Q: What does LDA give for Cu substituting for Ge (site 2 of 2) in Ge2Sb4S3Te5 (Cm) (1 in 6) (remark: doubtful: it includes the strain energy of another functional's geometry)?
A: The energy of substitution is 1.27 eV.

Q: What does GGA-PBEsol give for a S substitutional on Se (S_Se) (next to 3 Ba and 3 La) in BaLa₂Se₃ (P3̄m1, no. 164) (sublattice concentration 1/12)?
A: The energy of substitution is -0.26 eV.

Task: estimate the PET-MAD-S 1.6 (machine-learned potential) result for Cl substituting for S in a sheet of YSI (1 in 12).
Answer: energy of substitution 0.13 eV

Q: What does rVV10 give for a Ti substitutional on Sb (Ti_Sb) in SnSb₂Te₄ (R3̄m, no. 166) (sublattice concentration 1/8)?
A: The energy of substitution is -0.80 eV.

Task: estimate the GGA-PBEsol result for Ce substituting for La in LaPd7 (Fm-3m) (1 in 4).
Answer: energy of substitution -0.70 eV

Q: What does PET-OMat-S (machine-learned potential) give for a Cu substitutional on Zn (Cu_Zn) (site 3 of 3) in Hg₃Zn₃S₄Se₂ (Pmm2, no. 25) (sublattice concentration 1/6)?
A: The energy of substitution is 1.43 eV.

Q: What does r²SCAN give for a P substitutional on S (P_S) (next to 3 Bi) in ScBiS₃ (P2₁/m, no. 11) (sublattice concentration 1/24)?
A: The energy of substitution is 2.14 eV.

Task: estimate the r2SCAN+D3(BJ) result for a P substitutional on Se (P_Se) (site 1 of 2) in Tl₂Hg₃Se₄ (C2/c, no. 15) (sublattice concentration 1/16).
Answer: energy of substitution 1.82 eV

Q: What does WC give for Sc substituting for Ca in cubic antiperovskite Ca3GeO (Pm-3m) (1 in 24) (remark: doubtful: it includes the strain energy of another functional's geometry)?
A: The energy of substitution is 0.56 eV.

Q: What does r2SCAN+rVV10 give for Pb substituting for In (site 3 of 4) in In4NP2As (P1) (1 in 16)?
A: The energy of substitution is 0.99 eV.

Task: estimate the rMS-RPBEl result for a N substitutional on O (N_O) in Zr₂O (P3̄m1, no. 164) (sublattice concentration 1/9) (remark: doubtful: it includes the strain energy of another functional's geometry).
Answer: energy of substitution 1.42 eV

Q: What does SevenNet-0 (machine-learned potential) give for a B substitutional on C (B_C) (next to 1 Si and 3 Ti) in WTiSi₃C₅ (P3m1, no. 156) (sublattice concentration 1/20) (remark: doubtful: the cell's symmetry or starting geometry may have kept it from a lower structure)?
A: The energy of substitution is 2.18 eV.